DFT results

HfSiO4 (space group I41/amd), La on Hf's site next to N on O's site, in its lowest form at each charge
functional: DFT-HSE06
remark: the pair may not be bound; not checked against measurements
relaxation volume (charge -1, Fermi level at the valence band top): 20.2 Å³
relaxation volume (charge -1, Fermi level at the conduction band bottom): 16.2 Å³

germanium-I, Se_Ge defect, lowest-energy configuration for each charge state
functional: DD-r2SCAN
relaxation volume (charge +2, Fermi level at the valence band top): 10.1 Å³
relaxation volume (charge +2, Fermi level at the conduction band bottom): 25.6 Å³
slope of the formation energy with tensile biaxial strain in the (001) plane (charge +2, Fermi level at the valence band top): -61 meV/%
slope of the formation energy with tensile strain under uniaxial stress along [110] (charge +2, Fermi level at the valence band top): -30 meV/%

cubic Y2O3 (space group Ia-3), Hf on Y's site next to a vacancy of O, in its lowest form at each charge
functional: DFT-r2SCAN
remark: not checked against measurements
relaxation volume (charge 0): -4.9 Å³

zinc-blende indium(III) phosphide, Sn_In-P_In associate, lowest-energy configuration for each charge state
functional: DFT-r2SCAN
remark: the pair may not be bound
relaxation volume (charge +3, Fermi level at the valence band top): -7.7 Å³
relaxation volume (charge +3, Fermi level at the conduction band bottom): 33.4 Å³
slope of the formation energy with tensile biaxial strain in the (001) plane (charge +3, Fermi level at the valence band top, minimum over orientations): 26 meV/%
slope of the formation energy with tensile biaxial strain in the (001) plane (charge +3, Fermi level at the valence band top, maximum over orientations): 36 meV/%
slope of the formation energy with tensile strain under uniaxial stress along [110] (charge +3, Fermi level at the valence band top, minimum over orientations): 13 meV/%
slope of the formation energy with tensile strain under uniaxial stress along [110] (charge +3, Fermi level at the valence band top, maximum over orientations): 19 meV/%